Simulation summary

- amorphous InGaZnO4 of low density (4.75 g/cm³), Zn atom (bonded to 4 O at 1.92 to 2.05 Å), defect-free, quenched sample 6: HSE06 on r²SCAN geometries (remark: such values missed their lab check; a learned potential made the glass) quadrupole coupling C_Q of ⁶⁷Zn 21.4 MHz